Relaxed structures from a DFT study of cleavage through a sheet of V on Ti sites in the (100) plane of TiN (Fm-3m); 2.79 V per nm² or 1 per 4 primitive cells of the plane, neutral cell, cut between atomic planes 2.12 Å apart, with Ti and N outermost on both sides

They can include metastable forms, forms that only their symmetry keeps from distorting, and reference structures, such as a clean host or a free molecule. Many lattices were held, and may come from another functional. Learned potentials proposed many of the starting structures, and made any amorphous part.

A slab (24 N, 23 Ti and 1 V atoms, net moment 1.2 μB), relaxed in r2SCAN with the first 16 atoms held:
48
Lattice="5.9841 0 0 0 5.9841 0 0 0 23.1" pbc="T T F"
Ti 0.001 -0.001 10.481
Ti 2.993 -0.001 10.481
N 1.497 1.496 10.481
N 4.489 1.496 10.481
Ti 0.001 2.992 10.481
Ti 2.993 2.992 10.481
N 1.497 4.488 10.481
N 4.489 4.488 10.481
N 0.001 -0.001 12.597
N 2.993 -0.001 12.597
Ti 1.497 1.496 12.597
Ti 4.489 1.496 12.597
N 0.001 2.992 12.597
N 2.993 2.992 12.597
Ti 1.497 4.488 12.597
Ti 4.489 4.488 12.597
N 1.497 1.496 6.211
N 4.489 1.496 6.198
N 1.497 4.488 6.198
N 4.489 4.488 6.212
Ti 0.001 0 6.374
Ti 2.992 0 6.374
Ti 0.001 2.991 6.374
Ti 2.992 2.991 6.374
N 0.001 -0.001 8.357
N 2.993 -0.001 8.357
Ti 1.497 1.496 8.402
Ti 4.489 1.496 8.372
N 0.001 2.992 8.357
N 2.993 2.992 8.357
Ti 1.497 4.488 8.372
Ti 4.489 4.488 8.399
N 1.497 1.496 14.727
N 4.489 1.496 14.727
Ti 3.002 3.001 14.7
Ti 5.975 3.001 14.7
N 1.497 4.488 14.727
N 4.489 4.488 14.691
Ti 3.002 5.974 14.7
Ti 5.975 5.974 14.7
Ti 1.497 1.496 16.709
Ti 4.489 1.496 16.704
Ti 1.497 4.488 16.704
V 4.489 4.488 16.688
N 0.013 0.012 16.861
N 2.98 0.012 16.861
N 0.013 2.979 16.861
N 2.98 2.979 16.861

A periodic cell of the crystal with a sheet of the guest (Ti23VN24, net moment 0.5 μB), relaxed in r2SCAN:
{"group": "P4/mmm", "cell": {"a": 5.984, "c": 12.715}, "sites": [["N", "1a", 0, 0, 0], ["N", "1c", 0.5, 0.5, 0], ["N", "2f", 0, 0.5, 0], ["N", "2g", 0, 0, 0.3334], ["N", "2h", 0.5, 0.5, 0.3326], ["N", "4i", 0, 0.5, 0.334], ["N", "4k", 0.2494, 0.2494, 0.5], ["N", "8r", 0.25, 0.25, 0.1669], ["Ti", "1b", 0, 0, 0.5], ["Ti", "2e", 0, 0.5, 0.5], ["Ti", "2g", 0, 0, 0.1664], ["Ti", "2h", 0.5, 0.5, 0.1644], ["Ti", "4i", 0, 0.5, 0.1681], ["Ti", "4j", 0.2504, 0.2504, 0], ["Ti", "8r", 0.2505, 0.2505, 0.334], ["V", "1d", 0.5, 0.5, 0.5]]}
